First-principles data

crystal; symmetry; theory; mass per unit volume [g/cm³]; energy above the convex hull of competing phases [meV per atom]; atomisation energy per atom [eV atom⁻¹]
CsTeTl; No. 156; r2SCAN+rVV10; 5.82; 8; 2.66